{"formula": "SrEu(CN2)Br2", "sg": "Cm, No. 8", "xc": "DFT (r2SCAN)", "formation energy [eV/atom]": -1.6}
{"formula": "Na2S3 (sodium trisulfide)", "sg": "C2/c, No. 15", "xc": "DFT (r2SCAN)", "formation energy [eV/atom]": -0.8, "expt.": "Na2S3 (phase not stated): formation enthalpy -103.4 kcal/mol (298 K)"}
{"formula": "intermetallic PdZn2In", "sg": "P63/mmc, No. 194", "xc": "DFT (r2SCAN)", "formation energy [eV/atom]": -0.3}
{"formula": "intermetallic Ti5Ir4In", "sg": "P4/mmm, No. 123", "xc": "DFT (r2SCAN)", "formation energy [eV/atom]": -0.8}